We ran r²SCAN on r²SCAN+rVV10 geometries on a Ru atom (in C9H9O3Ru; bonded to 7 C) of the adsorbed product of the step Ru(dmbd)(CO)3 → C9H9O3Ru* + H* (Ru(dmbd)(CO)3 dissociates at a C-H bond of one of the diene's methyls; dmbd = 2,3-dimethylbutadiene) on adsorbate-free Ru(0001) (adsorbed at a surface density of 0.99 × 10¹⁴ per cm²) (remark: the product may have lower forms; a charge-transfer final state, so the main line may lie higher) and found that its Bader charge on core-ionised Ru, counting the hole's positive charge is 0.35 e and its adsorbate Bader electron gain in the core-hole state (overstates charge transfer) is 0.83.

When a surface Ru atom (bonded to 6 Al and 4 Ru, and to O of the adsorbate; 0.1 Å above the adsorbate-free surface's top heavy atom) beside reacted MoO2Cl2 (split into Cl2MoO (on Al and Ru) and O (on Al and Ru)) on bare RuAl(110) (coverage 1.00 per nm²) is calculated with r²SCAN on r²SCAN+rVV10 geometries (remark: other products may be lower), the initial-state Bader charge of Ru (no core hole) is -1.34 e and the Bader charge on core-ionised Ru, counting the hole's positive charge is -1.23 e.

We ran r2SCAN on Ru on Zr's site in ZrB2 (P6/mmm) and found that its QTAIM atomic charge q(Ru) is 0.20 e, its local magnetic moment on Ru is 0.0 Bohr magnetons, its defect relaxation volume is -5.1 Å^3, its minimum Ru-B distance is 2.53 Å and its minimum Ru-Zr distance is 3.15 Å.

When Ru_Ir at the (111) intrinsic stacking fault in cubic Ir (Fm-3m) is calculated with r2SCAN, the Q_Bader(Ru), site nearest the fault plane is 0.37 e, the dNN(Ru), site closest to fault plane is 2.699 Å, the net atomic charge of Ru from Bader analysis, far from the fault is 0.38 e, the nearest-neighbor distance of Ru far from the fault is 2.707 Å and the relaxation volume far from the fault is -0.8 Å^3.